| Compound | Symmetry | System | Functional | Remark | Result |
|---|---|---|---|---|---|
| Au3Ag | I4/mmm | (100) surface, 6.1 Å film | r2SCAN | - | electronic DOS in a window of about ±0.2 eV centered on the Fermi energy 0.240 states/eV per atom |
| Ti4Nb2Mo | P-1 | - | HSE06 | - | electronic DOS in a window of about ±0.2 eV centered on the Fermi energy 0.891 states/eV per atom |
| CrRu5 | Cm | - | HSE06 | - | electronic DOS in a window of about ±0.2 eV centered on the Fermi energy 0.704 states/eV per atom |
| Sr3Al2SnGe | Imm2 | (100) surface plane, 6.5 Å slab | PBEsol | - | electronic DOS in a window of about ±0.2 eV centered on the Fermi energy 0.603 states/eV per atom |
| HfV2Ga4 | I4/mmm | (101) surface plane, 4.0 Å slab | PBEsol | - | electronic DOS in a window of about ±0.2 eV centered on the Fermi energy 0.905 states/eV per atom |
| As3Se4 | R-3m | sheet, 2 layers | HSE06+D3(BJ) | doubtful | electronic DOS in a window of about ±0.2 eV centered on the Fermi energy 0.346 states/eV per atom |
| Sc3Rh4Zn | R-3m | (10-10) surface plane, 5.1 Å slab | PBEsol | - | electronic DOS in a window of about ±0.2 eV centered on the Fermi energy 0.579 states/eV per atom |
| TaCoTe5 | Cmcm | free-standing 2D crystal, thickness of 2 layers | HSE06 | - | electronic DOS in a window of about ±0.2 eV centered on the Fermi energy 0.384 states/eV per atom |
| YNbAsO | P4/nmm | (100) surface, 3.9 Å film | TM | - | electronic DOS in a window of about ±0.2 eV centered on the Fermi energy 0.559 states/eV per atom |
| FePtPdNi | R3m | - | HSE06 | - | electronic DOS in a window of about ±0.2 eV centered on the Fermi energy 0.390 states/eV per atom; DOS spin polarization near EF -38.99 %; largest local spin magnetic moment μ_spin 3.399 μ_B |
| LaCuNiGe2 | P4/nmm | - | PBEsol | - | electronic DOS in a window of about ±0.2 eV centered on the Fermi energy 0.430 states/eV per atom; Voigt–Reuss–Hill shear modulus 61.04 GPa; modulus of elasticity (Hill average) 156.0 GPa; elastic constant C11 205.5 GPa; elastic constant C12 52.60 GPa; elastic constant C13 89.94 GPa |
| PtPd2Ag6 | C2/m | - | vdW-DF3-opt2 | doubtful | electronic DOS in a window of about ±0.2 eV centered on the Fermi energy 0.277 states/eV per atom |
| PtFeO2 | - | slab model of the (11-20) surface, roughly 8 angstroms thick, using the ordered phase's crystallographic axes | HSE06 | - | electronic DOS in a window of about ±0.2 eV centered on the Fermi energy 0.046 states/eV per atom; DOS spin polarization near EF 15.00 %; largest local spin magnetic moment μ_spin 3.828 μ_B |
| Sc4AgCu | P4/mmm | (110) surface plane, 6.9 Å slab | r2SCAN+D3(BJ) | - | electronic DOS in a window of about ±0.2 eV centered on the Fermi energy 1.141 states/eV per atom; DOS spin polarization near EF 5.61 %; largest local spin magnetic moment μ_spin 0.284 μ_B |
| Ti4In | - | slab model of the (010) surface, t_film ≈ 8 Å, surface ∥ parent {001}_tet, Sn replacing the outermost In | PBEsol | - | electronic DOS in a window of about ±0.2 eV centered on the Fermi energy 1.469 states/eV per atom; DOS spin polarization near EF 4.58 %; largest local spin magnetic moment μ_spin 0.385 μ_B |
| Zr3C2 | R-3m | - | r2SCAN | - | electronic DOS in a window of about ±0.2 eV centered on the Fermi energy 0.424 states/eV per atom |